Simulation summary

1. interstitial H in amorphous Sn-Zn oxide (Sn:Zn = 1:1), mean over sites: DD-PBE0 (remark: a learned potential made the glass; not checked against measurements; leaves out levels buried in the valence band, so may be too shallow; some of its traps are shallow in r2SCAN, and may ionise in a larger cell) EKS − E_CBM of the filled defect level, charge -1, hydroxyl plus two trapped electrons -1.68 eV